Computed values

Within HSE06 hybrid DFT, RuAgF6 (#148) (ε = +2.4% along [0001], all other strain components zero) is found to have a nearest-neighbor distance averaged over all atoms of 1.939 Å, a smallest first-neighbour distance of fluorine of 1.863 Å and a longest F bond length in the first coordination shell of 1.863 Å.
Within r2SCAN meta-GGA, MgCd4Zn3S8 (#156) (ε = +1.6% along [0001], all other strain components zero) is found to have a nearest-neighbor distance averaged over all atoms of 2.432 Å, a smallest first-neighbour distance of magnesium of 2.449 Å and a longest Mg bond length in the first coordination shell of 2.467 Å.